Calculated properties

formula, case, method, remark, greatest distance of any Ba atom from its ideal site [Å]
perovskite-phase BaZrO₃ with Ca occupying 4 of the Ba sites in 8 formula units, "one quasirandom cell, free-standing (stress-free), SG Pm", r2SCAN+rVV10, not checked against measurements, 0.10